Formula & Case & Functional & Remark & Thermochemical threshold energy at 0 K [eV] \\
\hline
gas-phase EI fragmentation pathway CH$_{2}$CN + e⁻ → [CN]⁺ + CH$_{2}$ + 2e⁻ & parent molecule: cyanomethyl radical & CCSD(T)//ωB97X-D3(BJ) & not checked against measurements & 19.80 \\
InH(OH$_{2}$) + H⁺ + 2e⁻ channel in the electron ionization of gas-phase InH$_{2}$(OH$_{2}$) & - & CCSD(T)//ωB97X-D3(BJ) & not checked against measurements & 15.06 \\
the gas-phase dissociative ionization e⁻ + Hf(SiMe3)Cl3 → Hf(SiMe3)Cl2 + Cl⁺ + 2 e⁻ & - & B2GP-PLYP-D3(BJ)//ωB97X-D3(BJ) & not checked against measurements & 18.46 \\
gas-phase dissociative ionization e⁻ + MeN=CH2 → CH2NCH2⁺ + H + 2 e⁻ & parent molecule: N-methylmethanimine & PBE0-D3(BJ)//ωB97X-D3(BJ) & - & 10.44 \\
gas-phase EI fragmentation pathway Ta(NH$_{2}$)$_{3}$ + e⁻ → [Ta(NH$_{2}$)$_{2}$]⁺ + NH$_{2}$ + 2e⁻ & - & PBE0-D3(BJ)//ωB97X-D3(BJ) & not checked against measurements; a ground state's spin is unsure & 10.45 \\
gas-phase dissociative ionization e⁻ + IrCp(CO)(py) → IrCp(py)⁺ (rearranged) + CO + 2 e⁻ & py: pyridine & B2GP-PLYP-D3(BJ)//ωB97X-D3(BJ) & not checked against measurements & 8.07 \\
gas-phase dissociative ionization e⁻ + CMe4 → tBu⁺ + CH3 + 2 e⁻ & parent molecule: neopentane & B2GP-PLYP-D3(BJ)//ωB97X-D3(BJ) & this method's mean absolute error is over its lab check's limit & 10.27 \\
reaction YFCl$_{2}$(g) + e⁻ → YFCl⁺(g) + Cl⁻(g) + e⁻ & - & CCSD(T)//ωB97X-D3(BJ) & not checked against measurements & 8.33 \\
gas-phase dissociative ionization e⁻ + AlMe2(CH2Ph) → AlMe2 + CH2Ph⁺ + 2 e⁻ & - & r2SCAN-D4//ωB97X-D3(BJ) & not checked against measurements & 10.12 \\
gas-phase DEA reaction Te(SiH$_{3}$)Cl + e⁻ → Te(SiH$_{3}$) + Cl⁻ & - & PBE0-D3(BJ)//ωB97X-D3(BJ) & not checked against measurements & -0.98 \\
electron-attachment-induced NH$_{2}$ loss from gas-phase HfCl$_{3}$(NH$_{2}$) giving HfCl$_{3}$⁻ & - & PBE0-D3(BJ)//ωB97X-D3(BJ) & not checked against measurements & 3.35 \\
gas-phase ion-pair formation e⁻ + SnH3Et → SnH2Et⁺ + H⁻ + e⁻ & - & CCSD(T)//ωB97X-D3(BJ) & not checked against measurements & 9.53 \\
process e⁻ + TeH(SiH$_{3}$) → TeH + SiH$_{3}$⁻ (dissociative attachment, gas phase) & - & B2GP-PLYP-D3(BJ)//ωB97X-D3(BJ) & not checked against measurements & 1.38 \\
gas-phase DEA reaction As(O)H + e⁻ → AsH + O⁻ & - & CCSD(T)//ωB97X-D3(BJ) & not checked against measurements & 3.26 \\
gas-phase dissociative electron attachment e⁻ + ReO(OMe) → ReO + OCH3⁻ & - & ωB97M-V//ωB97X-D3(BJ) & not checked against measurements; a ground state's spin is unsure; lacks the spin-orbit correction & 3.16 \\
gas-phase DEA reaction MnO$_{2}$F + e⁻ → MnOF + O⁻ & - & r2SCAN-D4//ωB97X-D3(BJ) & not checked against measurements; a ground state's spin is unsure & 3.24 \\
gas-phase dissociative electron attachment e⁻ + AlMeEt → AlEt + CH3⁻ & - & PBE0-D3(BJ)//ωB97X-D3(BJ) & not checked against measurements & 2.09 \\
dissociative attachment process e + ZrBr$_{3}$ → Br + ZrBr$_{2}$⁻ in the gas phase & - & CCSD(T)//ωB97X-D3(BJ) & not checked against measurements; a ground state's spin is unsure & 2.92 \\
the gas-phase dissociative ionization e⁻ + GaPhCl2 → GaCl2⁺ + Ph + 2 e⁻ & - & r2SCAN-D4//ωB97X-D3(BJ) & not checked against measurements & 11.68 \\
the gas-phase dissociative ionization e⁻ + tBuOH → OtBu⁺ (rearranged) + H + 2 e⁻ & parent molecule: tert-butanol & ωB97M-V//ωB97X-D3(BJ) & - & 10.27 \\
process e⁻ + CF$_{3}$SO$_{3}$H → SO$_{2}$(OH) + CF$_{3}$⁻ (dissociative attachment, gas phase) & parent molecule: trifluoromethanesulfonic acid & B2GP-PLYP-D3(BJ)//ωB97X-D3(BJ) & not checked against measurements & 1.10 \\
gas-phase dissociative electron attachment e⁻ + OEt → C2H5⁻ + O & parent molecule: ethoxyl radical & ωB97M-V//ωB97X-D3(BJ) & not checked against measurements; a structure keeps a stray imaginary mode & 4.27 \\
gas-phase DEA reaction CrO$_{2}$Br$_{2}$ + e⁻ → CrO$_{2}$Br + Br⁻ & - & B2GP-PLYP-D3(BJ)//ωB97X-D3(BJ) & not checked against measurements; the double hybrid and the other functionals disagree; spin-contaminated & 0.61 \\
gas-phase dissociative electron attachment e⁻ + AlH2(tBu) → AlH(tBu) + H⁻ & - & PBE0-D3(BJ)//ωB97X-D3(BJ) & not checked against measurements & 2.76 \\